Relaxed structures from a DFT study of a Ga vacancy near the interface of SiO2 on GaN(1-100)

They can include metastable forms and reference structures, such as a clean host or a free molecule. Learned potentials proposed many of the starting structures, and made any amorphous part.

A periodic cell (Ga79H4N80O70Si35, charge +2, net moment 1 μB), relaxed in HSE06:
268
Lattice="12.7344 0 0 0 10.3688 0 -0.7418 0.9081 25.2844" pbc="T T T"
N 10.87 4.572 0.297
Ga 10.956 2.626 0.52
N 1.401 4.74 0.536
N 4.554 4.871 0.641
Ga 12.486 5.724 0.577
Ga 1.441 8.15 0.602
N 10.835 9.908 0.631
N 1.456 10.11 0.587
Ga 1.269 2.749 0.69
N 7.735 4.632 0.676
Ga 7.727 8.032 0.678
Ga 10.924 7.987 0.657
Ga 4.56 2.918 0.789
Ga 4.562 8.09 0.8
N 4.599 10.049 0.822
Ga 7.736 2.715 0.912
N 7.687 10.004 0.887
Ga 12.501 0.344 1.44
Ga 9.377 5.34 1.508
N 12.571 7.399 1.536
Ga 6.178 5.447 1.638
Ga 2.946 5.535 1.576
N 9.366 7.295 1.58
Ga 9.329 0.206 1.716
Ga 2.976 0.331 1.689
N 9.448 2.148 1.69
N 2.9 2.284 1.684
N 6.165 7.391 1.679
N 2.917 7.476 1.678
Ga 6.138 0.296 1.821
N 6.1 2.24 1.811
N 12.508 10.011 3.316
N 9.402 4.762 3.385
N 3.015 4.878 3.419
Ga 9.37 7.938 3.445
Ga 12.552 7.99 3.389
Ga 9.373 2.816 3.485
Ga 2.992 2.951 3.473
N 6.182 4.82 3.479
Ga 6.175 8.028 3.517
Ga 2.951 8.078 3.509
N 9.348 9.895 3.504
N 2.923 10.058 3.505
Ga 6.145 2.869 3.594
N 6.137 9.978 3.594
N 0.076 3.07 3.939
N 0 4.315 3.881
Ga 1.283 0.305 4.344
Ga 7.77 0.229 4.447
Ga 10.948 0.182 4.381
N 4.501 2.241 4.443
N 7.768 2.195 4.422
N 1.235 2.421 4.35
Ga 10.924 5.349 4.408
Ga 7.791 5.425 4.388
Ga 4.606 5.493 4.406
N 11.005 7.3 4.354
N 1.362 7.387 4.408
N 4.55 7.434 4.417
N 7.783 7.366 4.401
Ga 4.531 0.278 4.459
Ga 1.527 5.463 4.487
N 10.757 2.088 4.57
N 4.579 4.828 6.231
N 7.787 4.788 6.218
N 10.959 4.787 6.242
Ga 10.974 7.988 6.238
N 10.962 9.936 6.216
N 1.363 10.032 6.176
Ga 7.778 2.831 6.268
Ga 10.929 2.837 6.326
Ga 4.566 2.874 6.277
N 1.422 4.833 6.299
Ga 4.567 8.05 6.275
Ga 7.775 8.017 6.256
Ga 1.38 8.059 6.262
N 4.55 9.998 6.263
N 7.766 9.969 6.261
Ga 1.379 2.909 6.363
N 2.968 2.213 7.147
N 9.379 7.373 7.147
N -0.205 2.204 7.179
N 6.166 2.212 7.151
N 9.342 2.188 7.215
Ga 6.192 5.44 7.16
Ga 9.356 5.426 7.186
Ga -0.199 5.459 7.203
Ga 3.016 5.48 7.209
N -0.178 7.401 7.205
N 2.968 7.428 7.197
N 6.165 7.391 7.156
Ga -0.21 10.609 7.172
Ga 2.956 10.625 7.168
Ga 6.16 10.621 7.166
Ga 9.368 10.597 7.165
Ga -0.221 2.843 9.03
Ga 2.981 2.849 9.004
Ga 6.176 2.847 9.001
N -0.209 4.8 9.014
N 2.982 4.806 9.002
N 6.183 4.801 8.986
N 9.363 4.786 9.008
Ga 6.156 8.024 9.013
Ga 9.382 8.018 8.998
N -0.196 9.976 8.991
N 2.959 9.988 8.985
N 6.152 9.974 8.975
N 9.362 9.971 8.987
Ga 9.338 2.835 9.058
Ga -0.168 8.03 9.082
Ga 2.968 8.045 9.079
N 1.383 2.188 9.87
N 4.58 2.19 9.87
Ga 1.386 5.465 9.937
Ga 4.585 5.45 9.906
N 7.775 7.362 9.856
Ga 4.561 10.598 9.917
Ga 7.744 10.624 9.884
Ga 10.95 10.61 9.924
N 7.738 2.211 9.96
N 10.937 2.202 9.954
Ga 7.775 5.41 9.952
Ga 10.936 5.418 9.976
N 4.564 7.4 9.979
N 10.963 7.371 9.951
Ga 1.387 10.59 9.954
N 1.413 7.41 10.081
Ga 4.564 2.846 11.685
Ga 1.386 2.874 11.662
N 1.371 4.835 11.731
N 4.575 4.802 11.693
Ga 7.779 8.033 11.653
N 4.538 9.959 11.726
N 7.728 9.977 11.673
N 10.955 9.953 11.727
Ga 7.715 2.832 11.832
Ga 10.946 2.849 11.805
N 7.788 4.773 11.794
N 10.913 4.796 11.813
Ga 10.965 8.005 11.786
N 1.392 9.935 11.764
Ga 4.584 8.026 11.863
Ga 1.423 8.017 12.041
N 2.959 2.226 12.527
N -0.155 2.148 12.622
N 9.341 2.143 12.647
N 6.258 7.33 12.61
N 9.326 7.416 12.647
Ga 9.331 10.579 12.602
N 6.097 2.135 12.73
Ga 2.995 5.411 12.672
Ga 6.157 5.375 12.674
Ga -0.197 10.548 12.705
Ga 6.141 10.543 12.674
Ga 2.97 10.616 12.729
Ga -0.206 5.37 12.767
Ga 9.341 5.437 12.813
N -0.235 7.323 12.906
N 3.107 7.367 13.11
H 9.364 2.417 13.63
Si 2.902 2.859 14.176
O 2.891 4.443 14.163
O 6 4.396 14.189
O 6.097 9.528 14.185
O 9.167 9.765 14.19
H 2.899 10.266 14.207
Si 0.046 2.761 14.259
Si 5.762 2.829 14.342
O -0.186 4.338 14.259
Si 6.378 7.96 14.26
Si 9.222 8.173 14.258
O -0.225 9.608 14.267
Si 12.153 8.072 14.516
O 9.406 4.98 14.569
O 1.515 2.299 14.791
O 4.278 2.345 14.824
O 5.216 7.066 14.938
Si 3.641 7.471 14.903
O 7.834 7.593 14.887
O 10.61 7.738 14.928
O 11.663 1.921 15.059
O 6.668 2.136 15.445
O 3.697 8.902 15.697
O 0.17 7.38 15.753
O 2.86 6.435 15.857
Si 9.316 4.681 16.143
Si 11.338 2.281 16.595
O 10.335 3.509 16.581
O 7.868 4.115 16.551
Si 7.237 2.679 16.851
O 8.191 1.442 17.185
O 9.595 5.88 17.182
O -0.028 2.728 17.309
Si 3.89 9.148 17.304
O 10.742 1.001 17.37
Si 0.09 7.575 17.372
Si 2.775 6.402 17.488
O 0.391 9.148 17.587
O 2.788 10.277 17.664
O 1.231 6.575 17.933
O 3.614 7.696 17.983
O 5.275 9.614 18.025
O 6.253 2.934 18.089
Si 9.348 1.036 18.183
O 3.395 5.086 18.185
O 11.462 7.279 18.166
Si 1.429 9.976 18.486
Si 10.094 6.527 18.561
Si 0.403 2.488 18.841
O 9.06 9.984 18.814
O 0.799 0.951 19.068
O 1.603 3.463 19.146
O 8.912 7.476 19.112
O 9.423 2.178 19.327
O 4.109 2.795 19.413
Si 3.067 4.014 19.36
Si 5.692 2.543 19.538
Si 5.617 9.836 19.616
O 1.816 9.01 19.699
O 11.943 2.866 19.843
O 10.401 5.549 19.846
Si 8.541 8.861 19.823
O 6.009 1.009 19.877
O 6.936 8.976 20.053
Si 10.56 2.351 20.455
O 4.309 9.531 20.547
O 6.334 3.414 20.762
O 3.093 4.662 20.836
Si 2.899 8.776 20.845
O 3.252 7.226 20.952
O 10.803 0.906 21.11
O 8.108 5.341 21.07
Si 9.697 5.049 21.209
O 9.416 9.014 21.206
O 5.432 5.826 21.265
O 10.007 3.485 21.459
Si 6.655 4.795 21.517
Si 3.831 5.879 21.541
O 12.051 8.961 21.792
Si 10.675 9.838 21.81
O 2.051 9.175 22.165
O 10.272 5.754 22.603
Si 0.572 9.3 22.788
O 3.449 5.798 23.134
O 0.266 10.881 23.134
O 6.769 4.728 23.153
O 10.458 10.204 23.385
O 2.608 0.93 23.829
O 8.186 11.044 23.797
O 8.255 6.732 23.945
O 5.405 11.102 23.889
Si 9.811 6.357 24.007
O 5.612 6.84 24.142
Si 9.728 0.972 24.241
Si 1.081 1.333 24.224
Si 6.899 5.904 24.23
O 0.536 8.457 24.181
O 10.132 2.524 24.277
O 0.774 2.897 24.341
Si 4.02 6.645 24.365
H 7.019 8.767 24.447
Si 6.846 1.187 24.524
Si 4.009 1.335 24.489
O 4.046 2.927 24.547
O 10.659 7.663 24.507
O 3.459 8.121 24.535
O 6.959 2.757 24.642
H 0.966 5.743 24.846

A periodic cell (Ga79H4N80O70Si35, charge +2, net moment 1 μB), relaxed in HSE06:
268
Lattice="12.7344 0 0 0 10.3688 0 -0.7418 0.9081 25.2844" pbc="T T T"
N 10.863 4.572 0.301
Ga 10.982 2.628 0.511
N 1.394 4.723 0.529
Ga 12.476 5.698 0.607
Ga 1.443 8.126 0.594
N 10.846 9.907 0.625
N 1.47 10.088 0.576
Ga 1.261 2.737 0.686
N 7.738 4.632 0.696
N 4.546 4.859 0.66
Ga 7.729 8.034 0.691
Ga 10.929 7.984 0.651
Ga 4.557 2.908 0.826
Ga 4.559 8.074 0.812
N 4.608 10.037 0.835
Ga 7.758 2.72 0.95
N 7.705 10.008 0.907
Ga 12.521 0.325 1.417
Ga 9.378 5.354 1.524
N 12.57 7.387 1.531
Ga 2.923 5.506 1.589
N 9.37 7.313 1.594
Ga 9.354 0.217 1.719
Ga 2.975 0.307 1.695
N 9.495 2.157 1.712
N 2.881 2.258 1.694
Ga 6.172 5.443 1.651
N 6.166 7.389 1.69
N 2.911 7.451 1.682
Ga 6.146 0.291 1.833
N 6.115 2.234 1.833
N 12.538 9.982 3.286
N 2.947 4.835 3.433
N 9.394 4.789 3.404
Ga 12.55 7.972 3.38
Ga 2.889 2.908 3.487
Ga 9.489 2.863 3.485
N 6.165 4.819 3.495
Ga 2.929 8.04 3.516
Ga 6.168 8.028 3.527
Ga 9.388 7.969 3.459
N 2.924 10.032 3.511
N 9.408 9.961 3.527
Ga 6.161 2.872 3.609
N 6.155 9.986 3.61
N 12.535 4.291 3.81
N 12.537 2.955 4.002
Ga 7.798 0.247 4.45
Ga 11.047 0.237 4.354
Ga 1.284 0.271 4.355
N 4.475 2.237 4.434
N 7.869 2.216 4.415
N 1.059 2.33 4.42
N 11.284 2.316 4.427
Ga 1.39 5.375 4.445
Ga 7.784 5.441 4.39
Ga 10.943 5.357 4.424
Ga 4.556 5.468 4.404
N 1.337 7.337 4.403
N 11.002 7.316 4.361
N 4.539 7.416 4.414
N 7.79 7.389 4.399
Ga 4.53 0.272 4.46
N 4.562 4.82 6.231
N 7.778 4.808 6.222
Ga 10.974 8.017 6.226
N 1.359 10.004 6.183
N 10.976 9.993 6.184
Ga 1.347 2.882 6.349
Ga 4.551 2.868 6.272
Ga 7.79 2.855 6.262
N 1.389 4.814 6.286
N 10.934 4.81 6.275
Ga 1.371 8.03 6.254
Ga 4.556 8.04 6.271
Ga 7.77 8.03 6.256
N 4.549 9.991 6.263
N 7.772 9.982 6.26
Ga 10.974 2.878 6.35
N 2.955 2.205 7.141
N 6.173 2.217 7.129
N 9.38 7.402 7.143
N -0.21 2.2 7.227
N 9.373 2.201 7.168
Ga 6.174 5.445 7.153
Ga -0.21 5.464 7.211
Ga 2.986 5.466 7.189
Ga 9.344 5.452 7.195
N -0.193 7.41 7.208
N 2.958 7.415 7.194
N 6.16 7.396 7.151
Ga -0.2 10.613 7.185
Ga 2.953 10.616 7.165
Ga 6.16 10.624 7.158
Ga 9.375 10.61 7.154
Ga 2.973 2.848 8.995
Ga 9.347 2.845 9.043
Ga 6.173 2.852 8.986
N -0.214 4.808 9.025
N 2.97 4.805 8.993
N 6.176 4.805 8.979
N 9.354 4.795 9.011
Ga 6.151 8.028 9.008
Ga 9.381 8.032 8.997
N -0.198 9.976 8.998
N 2.956 9.985 8.984
N 6.152 9.979 8.968
N 9.367 9.987 8.976
Ga -0.218 2.853 9.056
Ga -0.172 8.032 9.085
Ga 2.962 8.041 9.074
N 1.386 2.188 9.88
N 4.579 2.193 9.859
N 7.743 2.217 9.938
Ga 7.766 5.416 9.949
Ga 1.384 5.468 9.94
Ga 4.574 5.451 9.896
N 7.772 7.37 9.85
Ga 4.559 10.6 9.911
Ga 7.744 10.63 9.874
Ga 10.95 10.618 9.927
N 10.93 2.21 9.961
Ga 10.929 5.425 9.981
N 4.559 7.402 9.973
N 10.957 7.379 9.953
Ga 1.388 10.59 9.957
N 1.41 7.412 10.083
Ga 7.777 8.039 11.648
Ga 4.563 2.849 11.675
Ga 1.388 2.877 11.668
N 1.369 4.838 11.735
N 4.57 4.806 11.684
N 4.537 9.962 11.72
N 7.728 9.983 11.664
N 10.953 9.959 11.729
Ga 7.714 2.837 11.818
Ga 10.942 2.855 11.811
N 7.784 4.778 11.79
N 10.909 4.802 11.817
Ga 10.961 8.011 11.789
N 1.391 9.938 11.768
Ga 4.58 8.029 11.857
Ga 1.421 8.02 12.042
N 2.963 2.228 12.527
N 9.334 2.149 12.645
N -0.157 2.153 12.623
N 6.255 7.334 12.604
N 9.321 7.422 12.646
Ga 9.327 10.585 12.6
N 6.098 2.139 12.72
Ga 2.994 5.414 12.671
Ga 6.152 5.379 12.666
Ga 6.14 10.547 12.666
Ga -0.198 10.552 12.707
Ga 2.971 10.619 12.728
Ga -0.209 5.374 12.77
Ga 9.335 5.442 12.813
N -0.238 7.327 12.907
N 3.105 7.37 13.109
H 9.346 2.424 13.628
Si 2.907 2.862 14.175
O 2.898 4.445 14.163
O 6 4.399 14.182
O 6.095 9.532 14.178
O 9.161 9.771 14.187
H 2.905 10.268 14.206
Si 0.048 2.764 14.261
Si 5.766 2.832 14.334
O -0.185 4.341 14.262
Si 6.375 7.964 14.255
Si 9.217 8.179 14.256
O -0.227 9.612 14.269
Si 12.15 8.076 14.518
O 9.403 4.984 14.569
O 1.519 2.303 14.79
O 4.284 2.346 14.821
O 5.215 7.069 14.934
Si 3.64 7.473 14.902
O 7.83 7.598 14.884
O 10.606 7.745 14.928
O 11.668 1.921 15.06
O 6.676 2.142 15.437
O 3.697 8.904 15.697
O 0.164 7.382 15.755
O 2.86 6.438 15.857
Si 9.315 4.683 16.143
Si 11.339 2.282 16.594
O 10.332 3.507 16.575
O 7.867 4.121 16.553
Si 7.239 2.682 16.848
O 8.194 1.446 17.181
O 9.601 5.879 17.183
O -0.029 2.732 17.309
Si 3.891 9.15 17.303
O 10.744 1.001 17.369
Si 0.089 7.577 17.374
Si 2.776 6.404 17.488
O 0.392 9.149 17.589
O 2.789 10.279 17.664
O 1.232 6.576 17.933
O 3.615 7.699 17.983
O 5.277 9.615 18.024
O 6.254 2.933 18.087
Si 9.348 1.038 18.181
O 3.396 5.089 18.188
O 11.464 7.28 18.171
Si 1.431 9.977 18.487
Si 10.095 6.527 18.563
Si 0.404 2.49 18.841
O 9.059 9.986 18.81
O 0.8 0.953 19.067
O 1.605 3.465 19.145
O 8.912 7.477 19.11
O 9.425 2.18 19.325
O 4.111 2.797 19.411
Si 3.068 4.015 19.361
Si 5.694 2.543 19.537
Si 5.62 9.836 19.615
O 1.82 9.011 19.7
O 11.945 2.871 19.842
Si 8.543 8.862 19.821
O 6.009 1.009 19.877
O 10.397 5.551 19.851
O 6.938 8.977 20.052
Si 10.562 2.353 20.453
O 4.313 9.526 20.546
O 6.334 3.413 20.763
O 3.094 4.657 20.84
Si 2.904 8.771 20.843
O 3.254 7.221 20.952
O 10.809 0.907 21.104
O 8.106 5.339 21.081
Si 9.695 5.049 21.214
O 9.42 9.016 21.203
O 5.432 5.823 21.279
O 10.007 3.484 21.459
Si 6.654 4.791 21.526
Si 3.829 5.875 21.549
O 12.057 8.961 21.784
Si 10.682 9.838 21.803
O 2.059 9.168 22.164
O 10.269 5.753 22.609
Si 0.578 9.293 22.782
O 3.443 5.792 23.142
O 0.282 10.875 23.127
O 6.765 4.715 23.164
O 10.467 10.207 23.378
O 2.629 0.927 23.829
O 8.193 11.043 23.804
O 5.424 11.118 23.909
Si 9.808 6.358 24.012
O 8.248 6.725 23.953
Si 9.738 0.973 24.237
Si 1.098 1.322 24.219
Si 6.897 5.89 24.244
O 5.606 6.822 24.163
O 0.537 8.445 24.17
O 10.141 2.524 24.272
O 0.784 2.883 24.34
Si 4.013 6.631 24.379
Si 6.865 1.195 24.544
Si 4.021 1.333 24.506
O 10.652 7.663 24.51
O 3.458 8.11 24.546
H 7.011 8.767 24.46
O 4.057 2.925 24.581
O 7.003 2.763 24.679
H 0.954 5.739 24.838

A periodic cell (Ga79H4N80O70Si35, charge +1), relaxed in HSE06:
268
Lattice="12.7344 0 0 0 10.3688 0 -0.7418 0.9081 25.2844" pbc="T T T"
N 10.878 4.71 0.389
Ga 10.833 2.75 0.522
Ga 1.472 2.829 0.639
N 1.413 4.768 0.637
N 4.576 4.841 0.629
Ga 10.918 7.94 0.632
Ga 1.414 8.046 0.585
N 10.843 9.887 0.631
N 1.476 10.03 0.593
N 7.715 4.616 0.689
Ga 7.732 8.025 0.69
Ga 4.611 2.888 0.791
Ga 4.558 8.064 0.8
N 4.623 10.019 0.825
Ga 7.721 2.702 0.92
N 7.697 9.993 0.901
N 12.513 2.118 1.272
Ga 12.478 5.448 1.363
Ga 12.519 0.186 1.468
Ga 9.331 5.377 1.528
Ga 6.173 5.434 1.644
Ga 2.979 5.499 1.587
N 9.341 7.317 1.619
N 12.55 7.396 1.569
Ga 9.345 0.214 1.71
Ga 2.99 0.283 1.685
N 2.989 2.242 1.676
N 9.406 2.164 1.709
N 2.924 7.43 1.673
N 6.16 7.376 1.687
Ga 6.148 0.27 1.833
N 6.116 2.211 1.829
N 12.511 5.052 3.309
N 2.979 4.824 3.428
N 9.349 4.787 3.407
Ga 12.535 7.996 3.417
N 12.528 9.989 3.36
Ga 3.01 2.885 3.474
Ga 9.346 2.851 3.483
N 6.157 4.807 3.487
Ga 2.956 8.03 3.499
Ga 6.161 8.006 3.524
Ga 9.341 7.971 3.457
N 9.349 9.926 3.511
N 2.972 9.985 3.492
Ga 6.156 2.86 3.601
N 6.151 9.956 3.607
Ga 1.352 0.2 4.372
Ga 10.963 0.166 4.381
N 7.778 2.193 4.443
Ga 7.763 5.429 4.395
Ga 10.909 5.435 4.368
Ga 1.397 5.451 4.364
Ga 4.563 5.452 4.407
N 1.364 7.402 4.417
N 4.545 7.394 4.426
N 7.765 7.37 4.42
N 10.955 7.386 4.389
Ga 7.772 0.229 4.452
Ga 4.544 0.251 4.46
N 1.564 2.131 4.516
N 10.756 2.095 4.549
N 4.547 2.209 4.457
N 1.364 4.806 6.197
N 4.561 4.8 6.237
N 7.765 4.788 6.229
N 10.941 4.798 6.202
N 1.366 9.972 6.219
N 10.956 9.956 6.229
Ga 4.558 2.847 6.281
Ga 7.768 2.834 6.276
Ga 1.363 2.867 6.293
Ga 10.943 2.859 6.311
Ga 1.375 8.02 6.269
Ga 4.55 8.024 6.273
Ga 7.76 8.014 6.263
Ga 10.956 8.007 6.251
N 4.546 9.975 6.272
N 7.763 9.967 6.272
N 2.961 2.2 7.162
N 6.165 2.199 7.163
N 9.35 2.195 7.199
N 12.521 2.197 7.174
Ga 2.964 5.441 7.153
Ga 6.168 5.431 7.159
Ga 9.348 5.427 7.169
Ga 12.52 5.442 7.164
N -0.197 7.385 7.209
N 2.958 7.389 7.204
N 6.151 7.382 7.167
N 9.365 7.375 7.16
Ga -0.205 10.603 7.17
Ga 2.951 10.61 7.172
Ga 6.153 10.609 7.167
Ga 9.364 10.603 7.167
Ga -0.223 2.838 9.013
Ga 2.968 2.839 8.994
Ga 6.168 2.841 9.001
Ga 9.339 2.836 9.047
N -0.219 4.794 8.993
N 2.956 4.796 8.974
N 6.172 4.794 8.991
N 9.355 4.785 9
Ga 6.145 8.016 9.013
Ga 9.371 8.016 8.999
N -0.203 9.968 8.995
N 2.957 9.971 8.993
N 6.147 9.966 8.983
N 9.355 9.972 8.991
Ga -0.178 8.02 9.073
Ga 2.959 8.026 9.07
N 1.373 2.178 9.869
N 4.571 2.184 9.873
N 10.933 2.2 9.95
Ga 4.562 5.441 9.885
Ga 7.768 5.406 9.946
Ga 1.373 5.457 9.919
N 7.766 7.359 9.862
Ga 1.382 10.58 9.948
Ga 4.554 10.591 9.916
Ga 7.738 10.622 9.882
Ga 10.946 10.607 9.921
N 7.738 2.21 9.958
Ga 10.93 5.414 9.962
N 4.553 7.39 9.981
N 10.954 7.368 9.954
N 1.402 7.401 10.081
Ga 4.557 2.843 11.678
Ga 1.378 2.869 11.653
N 1.362 4.831 11.72
N 4.562 4.799 11.68
Ga 7.773 8.032 11.652
N 4.533 9.955 11.729
N 7.722 9.977 11.674
N 10.949 9.951 11.728
Ga 7.712 2.831 11.827
Ga 10.941 2.847 11.794
N 7.787 4.773 11.798
N 10.907 4.795 11.806
Ga 10.959 8.003 11.784
N 1.386 9.929 11.764
Ga 4.577 8.021 11.855
Ga 1.414 8.011 12.03
N 2.952 2.223 12.522
N -0.163 2.144 12.616
N 9.337 2.143 12.645
N 6.251 7.329 12.609
N 9.321 7.419 12.649
Ga 9.325 10.578 12.599
N 6.092 2.135 12.728
Ga 2.986 5.407 12.662
Ga 6.147 5.374 12.659
Ga -0.202 10.544 12.7
Ga 6.135 10.541 12.672
Ga 2.963 10.612 12.724
Ga -0.212 5.367 12.757
Ga 9.341 5.439 12.816
N -0.241 7.32 12.908
N 3.102 7.364 13.104
H 9.364 2.413 13.629
Si 2.893 2.856 14.167
O 2.882 4.439 14.155
O 5.985 4.399 14.179
O 6.096 9.527 14.185
O 9.159 9.768 14.189
H 2.887 10.271 14.204
Si 0.038 2.757 14.25
Si 5.754 2.832 14.336
O -0.184 4.336 14.251
Si 6.374 7.959 14.257
Si 9.217 8.176 14.258
O -0.227 9.608 14.267
Si 12.149 8.073 14.518
O 9.455 5.029 14.586
O 1.507 2.292 14.781
O 4.27 2.345 14.819
O 5.211 7.068 14.938
Si 3.637 7.476 14.891
O 7.83 7.594 14.887
O 10.605 7.75 14.934
O 11.648 1.927 15.052
O 6.662 2.149 15.444
O 3.697 8.91 15.682
O 2.851 6.445 15.844
O 0.161 7.382 15.759
Si 9.349 4.712 16.158
O 7.89 4.139 16.508
Si 11.36 2.3 16.595
O 10.372 3.542 16.593
Si 7.264 2.707 16.83
O 8.244 1.487 17.146
O 9.603 5.88 17.24
O 0.024 2.729 17.261
Si 3.897 9.16 17.288
O 10.773 1.037 17.403
Si 0.096 7.584 17.378
Si 2.784 6.413 17.476
O 0.398 9.158 17.581
O 2.793 10.289 17.645
O 1.244 6.585 17.931
O 3.626 7.707 17.964
O 5.282 9.626 18.009
O 6.3 2.962 18.081
Si 9.361 1.079 18.191
O 3.417 5.098 18.158
O 11.479 7.286 18.185
Si 1.438 9.989 18.478
Si 10.112 6.544 18.613
Si 0.432 2.507 18.805
O 9.033 10.025 18.795
O 0.812 0.968 19.055
O 1.643 3.466 19.117
O 8.937 7.516 19.135
O 9.417 2.231 19.328
Si 3.101 4.027 19.339
O 4.149 2.814 19.386
Si 5.731 2.562 19.526
Si 5.628 9.851 19.602
O 1.837 9.016 19.68
O 6.034 1.022 19.847
O 11.953 2.936 19.759
Si 8.552 8.906 19.831
O 10.424 5.602 19.919
O 6.941 8.99 20.046
Si 10.6 2.394 20.42
O 4.315 9.559 20.528
O 6.375 3.419 20.75
O 3.125 4.678 20.81
Si 2.917 8.78 20.831
O 3.305 7.236 20.918
O 10.899 0.917 20.968
O 8.156 5.326 21.151
O 5.473 5.827 21.234
O 9.424 9.1 21.202
Si 9.756 5.076 21.301
O 10.091 3.501 21.475
Si 6.683 4.79 21.536
Si 3.873 5.889 21.522
O 12.057 8.982 21.772
Si 10.713 9.907 21.777
O 2.063 9.153 22.144
O 10.33 5.765 22.692
Si 0.583 9.281 22.778
O 3.481 5.795 23.108
O 0.311 10.864 23.121
O 6.705 4.691 23.167
O 10.522 10.404 23.302
O 2.636 0.887 23.842
O 8.201 11.022 23.82
O 8.26 6.638 23.945
O 5.426 11.072 23.89
Si 9.862 6.477 24.069
O 5.624 6.833 24.139
O 0.551 8.42 24.145
Si 1.105 1.281 24.247
Si 6.895 5.871 24.239
Si 9.733 1.019 24.261
O 10.057 2.588 24.325
O 0.811 2.849 24.344
Si 4.035 6.627 24.36
O 10.456 7.915 24.371
Si 6.859 1.166 24.537
Si 4.033 1.304 24.496
O 4.076 2.896 24.543
O 3.465 8.099 24.53
H 7.031 8.739 24.462
O 6.964 2.738 24.651
H 0.728 6.013 24.957
